formula & symmetry & system & method & remark & result \\
\hline
half-Heusler TaPtGa & - & - & PET-OMat-S (machine-learned potential) & - & longitudinal speed of sound in a polycrystal 4.322 km/s; transverse speed of sound in a polycrystal 2.153 km/s; elastic Debye temperature 271.7 K \\
Hf$_2$TiRh$_3$ & P4/mmm & - & DFT-PBEsol & doubtful: two programs disagree under PBEsol & Drude plasma energy (mean over directions) 4.716 eV; Drude plasma energy (along c) 3.256 eV; resistivity times mean free path, ρλ (mean over directions) 9.320 10⁻¹⁶ Ω m²; resistivity times mean free path, ρλ (along c) 17.71 10⁻¹⁶ Ω m² \\
ordered Ge$_{0.25}$Si$_{0.75}$ & R$\bar{3}$ & -0.5% equibiaxial strain in (0001) & LAK & - & density of states within about 0.2 eV of the Fermi level 0.034 states/eV per atom \\
ordered Hf$_{0.5}$Zr$_{0.5}$O$_2$ & Pmn2$_1$ & - & PET-OMAD-S (machine-learned potential) & - & volume 9.8 Å³ per atom \\
CsNbOBrCl$_3$ & P1 & - & TPSS & - & computed band gap 2.36 eV \\
Mn5Co & P-62m & - & DFT-HSE06 & - & computed band gap 0.00 eV \\
Ta$_2$WSnSe$_8$ & P3m1 & - & r2SCAN+rVV10 & - & volume 22.7 Å³ per atom \\
ordered InAs$_{0.5}$P$_{0.25}$Sb$_{0.25}$ & I$\bar{4}$ & - & DFT-PBEsol & - & elastic constant C44 33.82 GPa; Poisson's ratio (Hill average) 0.296; Vickers hardness (empirical estimate) 3.870 GPa; longitudinal speed of sound in a polycrystal 4.021 km/s; transverse speed of sound in a polycrystal 2.166 km/s; elastic Debye temperature 234.5 K \\
ZrTa$_5$Al$_3$C$_3$ & Cm & - & rev-vdW-DF2 & doubtful: it includes the strain energy of another functional's geometry & energy of mixing from Zr2AlC and Ta2AlC in the R3m structure -12.18 meV/atom \\
AgZnVSO$_3$ & P1 & - & DFT-PBEsol & - & lattice constant a 4.985 Å; lattice constant b 5.258 Å; density 4.393 g/cm³; mean distance to the nearest neighbour 1.906 Å \\
HfSn$_3$S$_6$Se$_2$ & C2/m & - & PET-OMat-S (machine-learned potential) & - & volume 25.0 Å³ per atom \\
BaGeAs$_2$O$_8$ & C2/m & - & DFT-r2SCAN & - & mean distance from the Ge site to its 6 nearest neighbours 1.881 Å \\
RbZnScBr6 & P312 & - & DFT-PBEsol & - & elastic constant C33 15.13 GPa; elastic constant C44 5.53 GPa; Poisson's ratio (Hill average) 0.326; longitudinal speed of sound in a polycrystal 2.521 km/s; transverse speed of sound in a polycrystal 1.282 km/s; elastic Debye temperature 132.4 K \\
LiScNiSn & F$\bar{4}$3m & - & rVV10 & - & volume 16.0 Å³ per atom \\
α-tin(II) sulfide & - & +2% strain applied along the [001] axis & DFT-PBEsol & doubtful: it relaxed to a cell whose proportions differ from the given one's by over 8% & energy relative to the unstrained cell 0.689 meV/atom; uniaxial stress, positive in tension 0.479 GPa \\
Na$_3$In$_2$GaO$_6$ & P$\bar{3}$1m & uniaxial strain ∥ [0001]: +2%, transverse dimensions constant & MACE-MPA-0 (machine-learned potential) & - & energy relative to the unstrained cell 2.927 meV/atom; uniaxial stress, positive in tension 3.688 GPa \\